DFT results

HSE06 predicts that the Y-vacancy pair (Y_Hf–Vac_O) in HfO2 (#29) (charge +2, spin 1/2, on the O site with 3 Hf at a mean 2.10 Å, about C1 symmetry, nucleus: O with 3 Hf at 2.05 to 2.33 Å and 1 O at 2.30 Å, 2.3 Å from the atom with the most spin) (remark: the electron may be partly the host's own) has a local p-channel spin population (PAW-sphere projection) of 0.313 electrons.